formula; symmetry; system; theory; remark; result
trigonal Pb₂Ta₇C₆; P-3m1, #164; -; r2SCAN; -; "density 13.62 g/cm³; cohesive energy 7.67 eV/atom; states at Fermi level 0.281 per eV per atom"
Fm-3m MgS(100)/F-43m ZnS(100) interface, lattice match 2; -; -; r2SCAN+rVV10; -; "work of separation 1.02 J/m²; shortest distance across 2.54 Å; interface dipole -0.797 eV"
Fd-3m TiW(111) [bcc (111)]/I4/mmm WSi₂(110) interface, lattice match 2; -; -; r2SCAN+rVV10; -; "work of separation 4.72 J/m²; shortest distance across 2.37 Å; contact potential -0.999 eV"
P4₂/mnm RuO₂(100)/Immm V₃B₄(001) interface, lattice match 2; -; -; r2SCAN+rVV10; -; "work of separation 4.98 J/m²; shortest distance across 1.74 Å; contact potential 1.73 eV"
La/ZrO₂ interface; -; -; r2SCAN with HSE06 band edges; "a learned potential made the glass; doubtful"; hole barrier 4.34 eV
2D heterostructure WSSe/MoTe₂; -; -; r2SCAN+rVV10 with HSE06 band edges; -; electron barrier from the lower sheet into the upper 0.376 eV
I-42m Cu₂WS₄(001)/P4/n SrBr₂(001) interface; -; -; r2SCAN+rVV10; -; "work of separation 0.226 J/m²; shortest distance across 3.22 Å; interface dipole -0.258 eV"
P63/mmc Co(10-11) on P-31m CaSb2O6(11-20); -; -; r2SCAN+rVV10; -; "shortest distance across 1.86 Å; interface dipole -0.412 eV"
Ir(001) on NaTaO3(120) (orthorhombic perovskite structure); -; -; r2SCAN+rVV10; this method failed a lab check: a work of adhesion's change between two substrates; "work of separation 1.32 J/m²; work of adhesion (at most twice the metal's surface energy) 1.32 J/m²; contact angle 129 degrees"
P6₃/mmc Ti(10-10)/Fm-3m CoO(100); -; -; r2SCAN+rVV10 with HSE06 band edges; this method failed a lab check: a barrier's change between two metals on one substrate; "electron barrier 2.07 eV; hole barrier 1.54 eV"
Pna21 ZnGeN2(100) on P63mc ZnO(10-10); -; -; r2SCAN+rVV10; -; "work of separation 3.11 J/m²; shortest distance across 1.85 Å; interface dipole 0.496 eV"
R-3c Fe₂O₃(0001) on R-3c Ga₂O₃(0001); -; -; r2SCAN+rVV10 with HSE06 band edges; -; "valence offset (film less substrate) 0.837 eV; conduction offset (film less substrate) -0.354 eV"
F-43m ZnTe(111)A on R-3m Bi₂GeTe₄(0001), lattice match 2; -; -; r2SCAN+rVV10 with HSE06 band edges; -; "valence offset (film less substrate) 0.653 eV; conduction offset (film less substrate) 2.34 eV"
Ti(10-11)/1L-BiOCl contact; -; -; r2SCAN+rVV10 with HSE06 band edges; "the sheet didn't stay whole; this method failed a lab check: a barrier's change between two contacts, against spectra"; hole barrier 2.75 eV
orthorhombic Ni₃ThY₃CsC₉; Pmn2₁, #31; partner: Mg(0001); r2SCAN+rVV10; -; "work of adhesion to Mg(0001) by r2SCAN+rVV10 0.44 J/m²; wetting ratio with Mg(0001) by r2SCAN+rVV10 0.31; energy of the interface with Mg(0001) by r2SCAN+rVV10 0.53 J/m²"
Fm-3m Pt(100) on R-3m NaRhO2(10-14); -; -; r2SCAN+rVV10; this method failed a lab check: work of separation; work of separation 2.09 J/m²